Calculated properties

With r2SCAN, we obtain for As substituting for Si at the CoSi2(110)/Si(110) interface (sheet concentration of 1.59×10¹⁴ atoms/cm²) (remark: the contact is strongly strained; an idealized interface; this method failed its lab check) a ΔE (substituting for Co in bulk CoSi2, relative to the main interface site) of 0.90 eV.
Calculations on In0.25Ga0.75N on (0001) GaN with Bi substitution for N at the interface (sheet concentration of 2.85×10¹⁴ atoms/cm²) with r2SCAN yield a ΔE (substituting for N in bulk GaN, relative to the main interface site) of 0.70 eV, a ΔE (replacing N in GaN atomic layer 6, with respect to the main interface site) of 0.68 eV, an impurity energy on the N sublattice in the fourth atomic plane of GaN, referenced to the principal interfacial site of 0.64 eV, an energy at the N site in the second atomic layer of GaN relative to the main interface site of 0.52 eV, an energy difference ΔE for N-site substitution in the first In0.25Ga0.75N atomic layer, measured from the main interface site of 0.00 eV and a ΔE (substituting for N in bulk In0.25Ga0.75N, relative to the main interface site) of 0.09 eV.
Calculations on Sb in place of N at the interface of Pd(001) on GaN(0001) (1.42×10¹⁴ per cm²) with HSE06 (remark: a lone dopant may differ; an idealized interface; the same calculation in r2SCAN failed its lab check on Si and Ge) yield a ΔE (substituting for N in bulk GaN, relative to the main interface site) of 6.28 eV, an impurity energy on the N sublattice in the fourth atomic plane of GaN, referenced to the principal interfacial site of 5.87 eV and a relative energy of the impurity substituting for N at the interface, referenced to the main interface site of 0.00 eV.
With HSE06, we obtain for B substituting for Ge or Si at the NiSi0.5Ge0.5(10-1)/Si0.5Ge0.5(111) interface (sheet concentration of 1.88×10¹⁴ atoms/cm²) (remark: an idealized interface; the same calculation in r2SCAN failed its lab check) a ΔE (substituting for Si in bulk Si0.5Ge0.5, relative to the main interface site) of 0.77 eV, an energy difference (Si site in the 3rd atomic plane of Si0.5Ge0.5 minus main interface site) of 0.42 eV, an energy difference ΔE for Ge-site substitution in the first Si0.5Ge0.5 atomic layer, measured from the main interface site of 0.00 eV and a ΔE (substituting for Ge in bulk NiSi0.5Ge0.5, relative to the main interface site) of 1.15 eV.
With r2SCAN, we obtain for Se in place of Si at the interface of C49-TiSi2(131) on Si(111) (1.3×10¹⁴ per cm²) (remark: a nearly equal site gives another shift; an idealized interface; this method failed its lab check) an E(Si site, interior of Si) − E(main interface site) of 2.02 eV, an energy at the substitutional site in the sixth Si atomic layer relative to the main interface site of 1.82 eV, a relative energy (Si site in the 3rd Si atomic layer vs. main interface site) of 0.66 eV, an energy of the substitutional solute in the first atomic layer on the Si side, relative to the primary interface site of 0.00 eV, a relative energy of the impurity substituting for Si in the first C49-TiSi2 atomic layer, referenced to the main interface site of 0.07 eV and an energy cost of moving the impurity from the main interface site to a substitutional Si site in the bulk of C49-TiSi2 of 1.76 eV.
With r2SCAN, we obtain for GaAs on Ge(001) with Mg incorporated on Ge sites at the interface (sheet concentration of 1.55×10¹⁴ atoms/cm²) an energy of the substitutional solute in the first atomic layer on the Ge side, relative to the primary interface site of 0.00 eV.
With HSE06, we obtain for substitutional B at the SiO2/Si(001) interface, Si site, graded interface model (sheet concentration of 1.69×10¹⁴ atoms/cm²) (remark: a nearly equal site gives another shift; energies inside the insulator are largely the cost of charging the slab; an idealized interface; this method failed its lab check) an E(Si site, interior of Si) − E(main interface site) of 0.05 eV, a relative energy (Si site in the 3rd Si atomic layer vs. main interface site) of 0.08 eV and a solute energy relative to the main interface site (Si site, second atomic layer on the Si side) of 0.00 eV.
Calculations on Co in place of Ti at the interface of C49-TiSi2(010) on Si(001) (1.69×10¹⁴ per cm²) with r2SCAN (remark: another sort of site lies lower; the contact is strongly strained; a lone dopant may differ; an idealized interface; this method failed its lab check) yield a relative energy of an interstitial in bulk silicon (main interface site as zero) of 2.22 eV, a relative energy of the interface interstitial (main interface site as zero) of -0.03 eV, an energy change on moving the impurity from the main interface site to a substitutional Ti site in the second atomic plane of C49-TiSi2 of 0.00 eV, an energy cost of moving the impurity from the main interface site to a substitutional Ti site in the bulk of C49-TiSi2 of 1.70 eV, an energy cost of moving the impurity from the main interface site to a substitutional Si site in the bulk of C49-TiSi2 of 1.05 eV and an interstitial impurity energy in bulk C49-TiSi2 relative to the main interface site of 1.11 eV.
Calculations on Cl as an interstitial at the interface of In0.5Al0.5As on InP(001) (1.43×10¹⁴ per cm²) with HSE06 (remark: a nearly equal site gives another shift) yield a ΔE (interstitial in InP interior minus main interface site) of 0.75 eV, a relative energy of the interface interstitial (main interface site as zero) of 0.00 eV and a ΔE (interstitial in In0.5Al0.5As interior minus main interface site) of -0.10 eV.
Calculations on interfacial nitrogen impurity on silicon lattice sites, NiSi(010) on Si(001) (sheet concentration of 1.69×10¹⁴ atoms/cm²) with r2SCAN (remark: another sort of site lies lower; a nearly equal site gives another shift; a lone dopant may differ; an idealized interface; this method failed its lab check) yield a relative energy of the impurity substituting for Ni at the interface, referenced to the main interface site of -0.31 eV, an energy difference ΔE for Si-site substitution in the first NiSi atomic layer, measured from the main interface site of 0.00 eV, a ΔE (substituting for Si in bulk NiSi, relative to the main interface site) of 3.27 eV and a ΔE (substituting for Ni in bulk NiSi, relative to the main interface site) of 0.73 eV.
Calculations on interstitial H at the Au(001)/GaAs(001) interface (sheet concentration of 1.56×10¹⁴ atoms/cm²) with HSE06 (remark: a lone dopant may differ; an idealized interface; the same calculation in r2SCAN failed its lab check on Si and Ge) yield a ΔE (interstitial in GaAs interior minus main interface site) of 1.65 eV, a relative energy of the interface interstitial (main interface site as zero) of 0.00 eV and a relative energy of an interstitial in bulk gold (main interface site as zero) of 0.52 eV.
Calculations on carbon substituted for germanium or silicon at the interface of Si0.75Ge0.25 grown on Si(001) (sheet concentration of 1.69×10¹⁴ atoms/cm²) with HSE06 (remark: the alloy is an ordered stand-in) yield an E(Si site, interior of Si) − E(main interface site) of 0.04 eV, a relative energy (Si site in the 3rd Si atomic layer vs. main interface site) of 0.00 eV, a solute energy relative to the main interface site (Si site, second atomic layer on the Si side) of 0.00 eV and a ΔE (substituting for Ge in bulk Si0.75Ge0.25, relative to the main interface site) of 0.09 eV.
Calculations on AlAs on (001) GaAs with C substitution for As at the interface (sheet concentration of 1.56×10¹⁴ atoms/cm²) with HSE06 yield a ΔE (substituting for As in bulk GaAs, relative to the main interface site) of 0.46 eV, an energy at the As site in the second atomic layer of AlAs relative to the main interface site of 0.00 eV and a ΔE (substituting for As in bulk AlAs, relative to the main interface site) of 0.14 eV.
With r2SCAN, we obtain for Sn in place of Si at the interface of NiSi2(001) on Si(001) (1.69×10¹⁴ per cm²) (remark: an idealized interface; this method failed its lab check) a ΔE (substituting for Si in bulk NiSi2, relative to the main interface site) of 0.80 eV.